Simulation summary

amorphous Co₈₁Ta₁₉; r2SCAN (remark: a learned potential made the glass); mass density (ρ): 11.210 g/cm^3; average atomic coordination: 12.505; mean bond distance: 2.589 angstrom; formation energy E_f: 0.063 eV per atom